First-principles data

DFT (r2SCAN) predicts that LaGd₃S₆ [P2₁/m] has a distance to the convex hull of 0.0 meV per atom, a crystal binding energy relative to isolated atoms of 5.78 eV/atom and a density of 5.40 g/cc.
r2SCAN+rVV10 predicts that Sr₃Ce₂ZrAs₆ [C2/m] has a distance to the convex hull of 5 meV per atom, a crystal binding energy relative to isolated atoms of 4.71 eV/atom and a density of 5.53 g/cc.